DFT (LDA) gives LaCuS2(11-20) surface (P3m1) (10.1-Å-thick slab) a VBM depth below vacuum of 4.2 eV.
DFT-r2SCAN predicts that alpha-GaBr2(001) surface (5.0-Å-thick slab) has a VBM depth below vacuum of 6.9 eV.
v2-sregTM gives BiCoO3(100) surface (Pnma) (10.9-Å-thick slab) a VBM depth below vacuum of 5.1 eV.
r2SCAN+rVV10 gives the (001) surface of ferberite (FeWO4) (P2/c) (7.4-Å-thick slab) a VBM depth below vacuum of 5.6 eV.